At the SevenNet-l3i5 (machine-learned potential) level, a (112̄0) slab of hexagonal NbAuAl (P6̄m2, #187) (6.6 Å slab) shows a surface energy of 1.22 J/m².
At the LDA level, YAl2In3Te6 (C2/m) shows a volume of 28.7 Å³ per atom.